Simulation summary

formula	case	method	remark	result
ligand redistribution SnCl4(g) + SiH2Cl2(g) → SnHCl3(g) + SiHCl3(g)	-	transition-state theory with Eckart tunneling on CCSD(T)//ωB97X-D3(BJ)	not checked against measurements; its basis overbinds saddles with such heavy atoms, so the barrier is probably too low	log10(k∞/cm³ molecule⁻¹ s⁻¹) at 100 °C -34.1; log10(k∞/cm³ molecule⁻¹ s⁻¹) at 200 °C -30.0; log10(k∞/cm³ molecule⁻¹ s⁻¹) at 300 °C -27.4; log10(k∞/cm³ molecule⁻¹ s⁻¹) at 400 °C -25.5
gas-phase proton-transfer reaction Rh(CH2CHCH2)3 + H2O2 → Rh(CH2CHCH2)2(OOH) + CH3CHCH2	-	transition-state theory with Eckart tunneling on PW6B95-D3(BJ)//ωB97X-D3(BJ)	the same calculation in ωB97M-V missed its lab check on rates	log10(k∞/cm³ molecule⁻¹ s⁻¹) at 100 °C -20.9; log10(k∞/cm³ molecule⁻¹ s⁻¹) at 200 °C -19.7; log10(k∞/cm³ molecule⁻¹ s⁻¹) at 300 °C -18.8; log10(k∞/cm³ molecule⁻¹ s⁻¹) at 400 °C -18.2
gas-phase reaction C6H5NH2 + cyclo[OSiH2OSiH2OSiH2OSiH2] → C6H5NHSiH2OSiH2OSiH2OSiH2OH	second reactant: a molecular model of a siloxane ring of four Si; surface modeled: silica	transition-state theory with Eckart tunneling on PW6B95-D3(BJ)//ωB97X-D3(BJ)	not checked against measurements	log10(k∞/cm³ molecule⁻¹ s⁻¹) at 100 °C -33.8; log10(k∞/cm³ molecule⁻¹ s⁻¹) at 200 °C -30.1; log10(k∞/cm³ molecule⁻¹ s⁻¹) at 300 °C -27.6; log10(k∞/cm³ molecule⁻¹ s⁻¹) at 400 °C -25.8
reaction NbF5(g) + SiH2Cl2(g) → Nb(SiHCl2)F4(g) + HF(g)	-	transition-state theory with Eckart tunneling on CCSD(T)//ωB97X-D3(BJ)	not checked against measurements; its basis overbinds saddles with such heavy atoms, so the barrier is probably too low	log10(k∞/cm³ molecule⁻¹ s⁻¹) at 100 °C -38.8; log10(k∞/cm³ molecule⁻¹ s⁻¹) at 200 °C -33.7; log10(k∞/cm³ molecule⁻¹ s⁻¹) at 300 °C -30.3; log10(k∞/cm³ molecule⁻¹ s⁻¹) at 400 °C -27.8
reaction B(CH3)3(g) + Si2H6(g) → CH3B(CH3)SiH3(g) + SiH3CH3(g)	-	transition-state theory with Eckart tunneling on CCSD(T)//ωB97X-D3(BJ)	not checked against measurements	log10(k∞/cm³ molecule⁻¹ s⁻¹) at 100 °C -39.4; log10(k∞/cm³ molecule⁻¹ s⁻¹) at 200 °C -34.3; log10(k∞/cm³ molecule⁻¹ s⁻¹) at 300 °C -30.9; log10(k∞/cm³ molecule⁻¹ s⁻¹) at 400 °C -28.4
vapor-phase oxidative addition (OA) step Pt(CH2CHCH2)2 + H2 → PtH2(CH2CHCH2)2	-	transition-state theory with Eckart tunneling on PW6B95-D3(BJ)//ωB97X-D3(BJ)	the same calculation in ωB97M-V missed its lab check on rates; may be far slower at low pressure	log10(k∞/cm³ molecule⁻¹ s⁻¹) at 100 °C -24.5; log10(k∞/cm³ molecule⁻¹ s⁻¹) at 200 °C -21.8; log10(k∞/cm³ molecule⁻¹ s⁻¹) at 300 °C -20.0; log10(k∞/cm³ molecule⁻¹ s⁻¹) at 400 °C -18.8
gas-phase reaction SiCl(CH3)3 + SiH3OH → Si(CH3)3(OSiH3) + HCl	second reactant: a molecular model of a lone silanol, in its smallest model; surface modeled: silica	transition-state theory with Eckart tunneling on ωB97M-V//ωB97X-D3(BJ)	not checked against measurements	log10(k∞/cm³ molecule⁻¹ s⁻¹) at 100 °C -29.6; log10(k∞/cm³ molecule⁻¹ s⁻¹) at 200 °C -26.5; log10(k∞/cm³ molecule⁻¹ s⁻¹) at 300 °C -24.5; log10(k∞/cm³ molecule⁻¹ s⁻¹) at 400 °C -23.0
vapor-phase oxidative addition (OA) step RhCl(CO)2 + H2 → RhH2Cl(CO)2	-	transition-state theory with Eckart tunneling on r²SCAN-D4//ωB97X-D3(BJ)	the same calculation in ωB97M-V missed its lab check on rates; overstated, as the saddle lies below the reactants; may be far slower at low pressure	log10(k∞/cm³ molecule⁻¹ s⁻¹) at 100 °C -9.2; log10(k∞/cm³ molecule⁻¹ s⁻¹) at 200 °C -9.8; log10(k∞/cm³ molecule⁻¹ s⁻¹) at 300 °C -10.2; log10(k∞/cm³ molecule⁻¹ s⁻¹) at 400 °C -10.5
gas-phase abstraction WH2Cp2 + Cl → WHCp2 + HCl	-	transition-state theory with Eckart tunneling on PW6B95-D3(BJ)//ωB97X-D3(BJ)	not checked against measurements; in ωB97M-V at 300 °C it's limited by collisions, so only an upper bound; overstated, as the saddle lies below the reactants; strong spin-orbit coupling is left out	log10(k∞/cm³ molecule⁻¹ s⁻¹) at 100 °C -9.4; log10(k∞/cm³ molecule⁻¹ s⁻¹) at 200 °C -9.4; log10(k∞/cm³ molecule⁻¹ s⁻¹) at 300 °C -9.3; log10(k∞/cm³ molecule⁻¹ s⁻¹) at 400 °C -9.3
reaction AlH(CH3)2(g) + SiH4(g) → AlH(SiH3)(CH3)(g) + CH4(g)	-	transition-state theory with Eckart tunneling on PW6B95-D3(BJ)//ωB97X-D3(BJ)	not checked against measurements	log10(k∞/cm³ molecule⁻¹ s⁻¹) at 100 °C -29.6; log10(k∞/cm³ molecule⁻¹ s⁻¹) at 200 °C -26.1; log10(k∞/cm³ molecule⁻¹ s⁻¹) at 300 °C -23.7; log10(k∞/cm³ molecule⁻¹ s⁻¹) at 400 °C -22.0
gas-phase oxidative addition Pt(CH3)2(cod) + CH3OH → PtH(CH3O)(CH3)2(cod)	cod: 1,5-cyclooctadiene	transition-state theory with Eckart tunneling on PBE0-D3(BJ)//ωB97X-D3(BJ)	the same calculation in ωB97M-V missed its lab check on rates; part of the path wasn't followed, so the barrier may be higher; may be far slower at low pressure	log10(k∞/cm³ molecule⁻¹ s⁻¹) at 100 °C -40.5; log10(k∞/cm³ molecule⁻¹ s⁻¹) at 200 °C -34.9; log10(k∞/cm³ molecule⁻¹ s⁻¹) at 300 °C -31.2; log10(k∞/cm³ molecule⁻¹ s⁻¹) at 400 °C -28.6
the gas-phase oxidative addition RhCp + CH3OH → RhH(CH3O)Cp	-	transition-state theory with Eckart tunneling on ωB97M-V//ωB97X-D3(BJ)	this method missed its lab check on rates; needs a change of spin, so may be far slower; may be far slower at low pressure	log10 k_HPL (singlet pathway, T = 100 °C, k in cm³/molecule/s) -17.4; log10 k_HPL (singlet pathway, T = 200 °C, k in cm³/molecule/s) -16.9; log10 k_HPL (singlet pathway, T = 300 °C, k in cm³/molecule/s) -16.5; log10 k_HPL (singlet pathway, T = 400 °C, k in cm³/molecule/s) -16.2
Rh(acac)(cod) + H2 → RhH2(acac)(cod) (oxidative addition, gas phase)	acac: acetylacetonate, cod: 1,5-cyclooctadiene	transition-state theory with Eckart tunneling on ωB97M-V//ωB97X-D3(BJ)	this method missed its lab check on rates; may be far slower at low pressure	log10(k∞/cm³ molecule⁻¹ s⁻¹) at 100 °C -23.1; log10(k∞/cm³ molecule⁻¹ s⁻¹) at 200 °C -20.8; log10(k∞/cm³ molecule⁻¹ s⁻¹) at 300 °C -19.2; log10(k∞/cm³ molecule⁻¹ s⁻¹) at 400 °C -18.1
protonolysis reaction MoF6 + CH3CH(CH3)OH → Mo(CH3CH(CH3)O)F5 + HF in the gas phase	-	transition-state theory with Eckart tunneling on PBE0-D3(BJ)//ωB97X-D3(BJ)	the same calculation in ωB97M-V missed its lab check on rates	log10(k∞/cm³ molecule⁻¹ s⁻¹) at 100 °C -20.9; log10(k∞/cm³ molecule⁻¹ s⁻¹) at 200 °C -19.8; log10(k∞/cm³ molecule⁻¹ s⁻¹) at 300 °C -19.0; log10(k∞/cm³ molecule⁻¹ s⁻¹) at 400 °C -18.4
bimolecular gas-phase addition step NH3 + WOCl4 → W(NH2)(OH)Cl4	-	transition-state theory with Eckart tunneling on CCSD(T)//ωB97X-D3(BJ)	not checked against measurements; may be far slower at low pressure; its basis overbinds saddles with such heavy atoms, so the barrier is probably too low	log10(k∞/cm³ molecule⁻¹ s⁻¹) at 100 °C -31.6; log10(k∞/cm³ molecule⁻¹ s⁻¹) at 200 °C -27.8; log10(k∞/cm³ molecule⁻¹ s⁻¹) at 300 °C -25.2; log10(k∞/cm³ molecule⁻¹ s⁻¹) at 400 °C -23.4
vapor-phase oxidative addition (OA) step Co(CO)3 + NH3 → CoH(NH2)(CO)3	-	transition-state theory with Eckart tunneling on PBE0-D3(BJ)//ωB97X-D3(BJ)	the same calculation in ωB97M-V missed its lab check on rates; may be far slower at low pressure	log10(k∞/cm³ molecule⁻¹ s⁻¹) at 100 °C -25.7; log10(k∞/cm³ molecule⁻¹ s⁻¹) at 200 °C -23.0; log10(k∞/cm³ molecule⁻¹ s⁻¹) at 300 °C -21.1; log10(k∞/cm³ molecule⁻¹ s⁻¹) at 400 °C -19.8
vapor-phase oxidative addition (OA) step RhH(CO)3 + HCl → RhH2Cl(CO)3	-	transition-state theory with Eckart tunneling on CCSD(T)//ωB97X-D3(BJ)	the same calculation in ωB97M-V missed its lab check on rates; may be far slower at low pressure; its basis overbinds saddles with such heavy atoms, so the barrier is probably too low	log10(k∞/cm³ molecule⁻¹ s⁻¹) at 100 °C -19.5; log10(k∞/cm³ molecule⁻¹ s⁻¹) at 200 °C -18.1; log10(k∞/cm³ molecule⁻¹ s⁻¹) at 300 °C -17.2; log10(k∞/cm³ molecule⁻¹ s⁻¹) at 400 °C -16.5
gas-phase reaction HfCl4 + cyclo[CH2SiH2CH2SiH2] → Hf(CH2SiH2CH2SiH2Cl)Cl3	second reactant: a molecular model of a carbosilane ring of two Si; surface modeled: a low-k organosilicate	transition-state theory with Eckart tunneling on PW6B95-D3(BJ)//ωB97X-D3(BJ)	not checked against measurements; another of the model's groups binds in the highest saddle, which may lie too low	log10(k∞/cm³ molecule⁻¹ s⁻¹) at 100 °C -27.2; log10(k∞/cm³ molecule⁻¹ s⁻¹) at 200 °C -24.6; log10(k∞/cm³ molecule⁻¹ s⁻¹) at 300 °C -22.9; log10(k∞/cm³ molecule⁻¹ s⁻¹) at 400 °C -21.6
ligand redistribution Rh(CH2CHCH2)3(g) + Si2H6(g) → RhH(CH2CHCH2)2(g) + CH2CHCH2SiH2SiH3(g)	-	transition-state theory with Eckart tunneling on PBE0-D3(BJ)//ωB97X-D3(BJ)	not checked against measurements; part of the path wasn't followed, so the barrier may be higher	log10(k∞/cm³ molecule⁻¹ s⁻¹) at 100 °C -27.8; log10(k∞/cm³ molecule⁻¹ s⁻¹) at 200 °C -25.0; log10(k∞/cm³ molecule⁻¹ s⁻¹) at 300 °C -23.2; log10(k∞/cm³ molecule⁻¹ s⁻¹) at 400 °C -21.9
gas-phase reaction MoO2Br2 + Si(OH)(CH3)(OSiH3)2 → MoO(OSi(CH3)(OSiH3)2)(OH)Br2	second reactant: a molecular model of a silanol beside a methyl; surface modeled: a low-k organosilicate	transition-state theory with Eckart tunneling on PW6B95-D3(BJ)//ωB97X-D3(BJ)	not checked against measurements	log10(k∞/cm³ molecule⁻¹ s⁻¹) at 100 °C -24.4; log10(k∞/cm³ molecule⁻¹ s⁻¹) at 200 °C -23.0; log10(k∞/cm³ molecule⁻¹ s⁻¹) at 300 °C -22.1; log10(k∞/cm³ molecule⁻¹ s⁻¹) at 400 °C -21.4
the gas-phase protolysis TaF5 + N2H4 → Ta(NH2NH)F4 + HF	-	transition-state theory with Eckart tunneling on r²SCAN-D4//ωB97X-D3(BJ)	the same calculation in ωB97M-V missed its lab check on rates; the pair may be trapped as a complex	log10(k∞/cm³ molecule⁻¹ s⁻¹) at 100 °C -15.6; log10(k∞/cm³ molecule⁻¹ s⁻¹) at 200 °C -15.2; log10(k∞/cm³ molecule⁻¹ s⁻¹) at 300 °C -15.0; log10(k∞/cm³ molecule⁻¹ s⁻¹) at 400 °C -14.8
gas-phase ligand exchange SiH2I2 + SiH2Cl2 → SiH2ClI + SiH2ClI	-	transition-state theory with Eckart tunneling on ωB97M-V//ωB97X-D3(BJ)	not checked against measurements	log10(k∞/cm³ molecule⁻¹ s⁻¹) at 100 °C -35.9; log10(k∞/cm³ molecule⁻¹ s⁻¹) at 200 °C -31.5; log10(k∞/cm³ molecule⁻¹ s⁻¹) at 300 °C -28.5; log10(k∞/cm³ molecule⁻¹ s⁻¹) at 400 °C -26.4
the gas-phase silylation MoO2F2 + SiHCl3 → MoO2(SiCl3)F + HF	-	transition-state theory with Eckart tunneling on ωB97M-V//ωB97X-D3(BJ)	not checked against measurements	log10(k∞/cm³ molecule⁻¹ s⁻¹) at 100 °C -40.7; log10(k∞/cm³ molecule⁻¹ s⁻¹) at 200 °C -35.2; log10(k∞/cm³ molecule⁻¹ s⁻¹) at 300 °C -31.6; log10(k∞/cm³ molecule⁻¹ s⁻¹) at 400 °C -29.0
reaction CuCl(g) + Si2Cl6(g) → Cu(SiCl3)(g) + SiCl4(g)	-	transition-state theory with Eckart tunneling on PBE0-D3(BJ)//ωB97X-D3(BJ)	not checked against measurements; overstated, as the saddle lies below the reactants	log10(k∞/cm³ molecule⁻¹ s⁻¹) at 100 °C -12.7; log10(k∞/cm³ molecule⁻¹ s⁻¹) at 200 °C -13.0; log10(k∞/cm³ molecule⁻¹ s⁻¹) at 300 °C -13.1; log10(k∞/cm³ molecule⁻¹ s⁻¹) at 400 °C -13.2
gas-phase protolysis IrCp(CO)2 + N2H4 → Ir(NH2NH)(CO)2 + CpH	-	transition-state theory with Eckart tunneling on ωB97M-V//ωB97X-D3(BJ)	this method missed its lab check on rates	log10(k∞/cm³ molecule⁻¹ s⁻¹) at 100 °C -31.3; log10(k∞/cm³ molecule⁻¹ s⁻¹) at 200 °C -27.7; log10(k∞/cm³ molecule⁻¹ s⁻¹) at 300 °C -25.4; log10(k∞/cm³ molecule⁻¹ s⁻¹) at 400 °C -23.7
bimolecular gas-phase addition step N2H4 + WOF4 → W(NH2NH)(OH)F4	-	transition-state theory with Eckart tunneling on ωB97M-V//ωB97X-D3(BJ)	not checked against measurements; may be far slower at low pressure	log10(k∞/cm³ molecule⁻¹ s⁻¹) at 100 °C -20.9; log10(k∞/cm³ molecule⁻¹ s⁻¹) at 200 °C -19.8; log10(k∞/cm³ molecule⁻¹ s⁻¹) at 300 °C -19.0; log10(k∞/cm³ molecule⁻¹ s⁻¹) at 400 °C -18.3
the gas-phase reaction SiCl(CH3)3 + Si(NH2)4 → Si(CH3)3(NHSi(NH2)3) + HCl	second reactant: a molecular model of an amino group; surface modeled: silicon nitride	transition-state theory with Eckart tunneling on r²SCAN-D4//ωB97X-D3(BJ)	not checked against measurements	log10(k∞/cm³ molecule⁻¹ s⁻¹) at 100 °C -26.0; log10(k∞/cm³ molecule⁻¹ s⁻¹) at 200 °C -23.8; log10(k∞/cm³ molecule⁻¹ s⁻¹) at 300 °C -22.3; log10(k∞/cm³ molecule⁻¹ s⁻¹) at 400 °C -21.3
gas-phase proton-transfer reaction SiCl4 + HCOOH → SiCl3OCHO + HCl	-	transition-state theory with Eckart tunneling on PBE0-D3(BJ)//ωB97X-D3(BJ)	the same calculation in ωB97M-V missed its lab check on rates	log10(k∞/cm³ molecule⁻¹ s⁻¹) at 100 °C -24.7; log10(k∞/cm³ molecule⁻¹ s⁻¹) at 200 °C -22.5; log10(k∞/cm³ molecule⁻¹ s⁻¹) at 300 °C -21.1; log10(k∞/cm³ molecule⁻¹ s⁻¹) at 400 °C -20.1
the gas-phase addition Ta((CH3)3CN)(N(CH3)2)3 + N2H4 → Ta((CH3)3CNH)(N(CH3)2)3(NH2NH)	-	transition-state theory with Eckart tunneling on PBE0-D3(BJ)//ωB97X-D3(BJ)	not checked against measurements; may be far slower at low pressure	log10(k∞/cm³ molecule⁻¹ s⁻¹) at 100 °C -20.8; log10(k∞/cm³ molecule⁻¹ s⁻¹) at 200 °C -19.7; log10(k∞/cm³ molecule⁻¹ s⁻¹) at 300 °C -18.8; log10(k∞/cm³ molecule⁻¹ s⁻¹) at 400 °C -18.1
the gas-phase reaction Si(CH3)3(N(CH3)2) + Si(OH)(NH2)3 → Si(CH3)3(OSi(NH2)3) + HN(CH3)2	second reactant: a molecular model of a silanol on nitride; surface modeled: silicon nitride	transition-state theory with Eckart tunneling on r²SCAN-D4//ωB97X-D3(BJ)	not checked against measurements	log10(k∞/cm³ molecule⁻¹ s⁻¹) at 100 °C -24.4; log10(k∞/cm³ molecule⁻¹ s⁻¹) at 200 °C -22.9; log10(k∞/cm³ molecule⁻¹ s⁻¹) at 300 °C -21.9; log10(k∞/cm³ molecule⁻¹ s⁻¹) at 400 °C -21.2
vapor-phase oxidative addition (OA) step Ru(CO)4 + CH3OH → RuH(CH3O)(CO)4	-	transition-state theory with Eckart tunneling on ωB97M-V//ωB97X-D3(BJ)	this method missed its lab check on rates; may be far slower at low pressure	log10(k∞/cm³ molecule⁻¹ s⁻¹) at 100 °C -23.1; log10(k∞/cm³ molecule⁻¹ s⁻¹) at 200 °C -21.4; log10(k∞/cm³ molecule⁻¹ s⁻¹) at 300 °C -20.2; log10(k∞/cm³ molecule⁻¹ s⁻¹) at 400 °C -19.3
the gas-phase reaction Si(CH3)3(OCH3) + cyclo[NHSiH2NHSiH2] → Si(CH3)3(cyclo[NSiH2NHSiH2]) + CH3OH	second reactant: a molecular model of a silazane ring of two Si; surface modeled: silicon nitride	transition-state theory with Eckart tunneling on ωB97M-V//ωB97X-D3(BJ)	not checked against measurements; a structure keeps a stray imaginary mode	log10(k∞/cm³ molecule⁻¹ s⁻¹) at 100 °C -36.4; log10(k∞/cm³ molecule⁻¹ s⁻¹) at 200 °C -32.1; log10(k∞/cm³ molecule⁻¹ s⁻¹) at 300 °C -29.2; log10(k∞/cm³ molecule⁻¹ s⁻¹) at 400 °C -27.1